Compound & Case & Theory & Remark & Result \\
\hline
interstitial H near the interface of HfO2/SiO2 on Si0.75Ge0.25(001) strained to Si & 0.4 Å into the Si0.75Ge0.25 from interface 4, the lower (001) face of Si0.75Ge0.25 against SiO2, bonded to 2 Si at charge +1, bonded to 1 Si at charge -1 & HISS & one site in one model; its depth differs with its charge; the same calculation in HSE06 missed its lab check & (+1/-1) charge transition level above the VBM of Si$_{0.75}$Ge$_{0.25}$ 0.12 eV \\
interstitial H near the interface of SiO2 on Si0.75Ge0.25(110) strained to Si & 0.1 Å into the Si0.75Ge0.25 from interface 2, bonded to 2 Si at charge +1, bonded to 1 Si at charge -1 & HSE06 hybrid DFT & one site in one model; its depth differs with its charge; this method missed its lab check & (+1/-1) charge transition level above the VBM of Si$_{0.75}$Ge$_{0.25}$ 0.45 eV; depth of the (+1/-1) level below the Si$_{0.75}$Ge$_{0.25}$ conduction band minimum 0.44 eV; (+1/-1) charge transition level above the VBM of amorphous SiO$_{2}$ 4.32 eV; trap depth below the conduction band of amorphous SiO$_{2}$, +1/-1 transition 3.15 eV \\